Within DD-PBE0 on HSE06 geometries, Cu on Zn's site next to Mg on Zn's site in wurtzite ZnO (P63mc) (charge 0, spin 1/2, about C1 symmetry, nucleus: Cu with 4 O at 1.89 to 2.04 Å, part of the defect and with the most spin) (remark: transition-metal guests' couplings missed their lab check; much of the isotropic part may be the PAW potential's error; the orbital term is left out, and may be large) is found to have a copper-63 isotropic hyperfine parameter of -218 MHz.
Within HISS, a near-interfacial H_i defect in the a-Al<sub>2</sub>O<sub>3</sub>/single-layer WSe<sub>2</sub> heterostructure (4.8 Å into the amorphous Al2O3 from interface 1, bonded to 1 O at charge +1, bonded to 2 Al at charge -1, Fermi level at the VBM of monolayer WSe2, against H2 molecules) (remark: one site in one model; includes a wider rearrangement of the stack; its depth differs with its charge; not checked against measurements) is found to have a formation energy, charge state -1 of 2.58 eV.